orthorhombic CuC3H2O4·H2O (Pmn2_1); r2SCAN+U+rVV10 (remark: the magnetic order is undecided); magnetic moment: 0.1 Bohr magnetons per atom
rhombohedral MgCdS2 (R-3m); r2SCAN+rVV10; magnetic moment: 0.0 Bohr magnetons per atom
rhombohedral MgScGaO4 (R3m); DFT-r2SCAN; magnetic moment: 0.0 Bohr magnetons per atom
tetragonal Ti2Pd9Tl (P4/mmm); DFT-r2SCAN; magnetic moment: 0.0 Bohr magnetons per atom
tetragonal SrPr4Sn15 (P4/mmm); OFR2 (remark: 4f moments left out); magnetic moment: 0.0 Bohr magnetons per atom
triclinic Co3Fe4(PO4)6 (P-1); r2SCAN+U; magnetic moment: 0.0 Bohr magnetons per atom
cubic NbTcBe4 (F-43m); DFT-r2SCAN; magnetic moment: 0.0 Bohr magnetons per atom
monoclinic Sr2PdCu (P2_1/m); r2SCAN+rVV10; magnetic moment: 0.0 Bohr magnetons per atom
orthorhombic Nb2Cr4Si5 (Ibam); DFT-r2SCAN; magnetic moment: 0.0 Bohr magnetons per atom
orthorhombic Dy2SbSe (Pmmn); DFT-r2SCAN (remark: 4f moments left out); magnetic moment: 0.0 Bohr magnetons per atom
BaCaAlF7 (P2/c); DFT-r2SCAN; magnetic moment: 0.0 Bohr magnetons per atom
monoclinic Sc4CN (C2/m); revTPSS; magnetic moment: 0.0 Bohr magnetons per atom
tetragonal iron digermanide (FeGe2) (I4/mcm); DFT-PBEsol; magnetic moment: 0.0 Bohr magnetons per atom
Zr6C5 (C2/m); DFT-r2SCAN; magnetic moment: 0.0 Bohr magnetons per atom
monoclinic barium hexathiohypodiphosphate (Ba2P2S6) (P2_1/c); DFT-r2SCAN; magnetic moment: 0.0 Bohr magnetons per atom
KH2AsO4 (Fdd2); r2SCAN+rVV10; magnetic moment: 0.0 Bohr magnetons per atom